{"compound": "IrSc3", "space_group": "Cmcm", "method": "optB86b-vdW", "formation energy [eV/atom]": -0.60}
{"compound": "BaK2O", "space_group": "P4/nmm", "method": "r2SCAN", "formation energy [eV/atom]": -1.32}